Calculated properties

Within DFT-r2SCAN, K3SiH7 (space group C2/m, monoclinic) is found to have a heat of formation of -0.20 eV per atom.
Within DFT-r2SCAN, BaSr2 (space group Cmcm) is found to have a heat of formation of -0.05 eV per atom.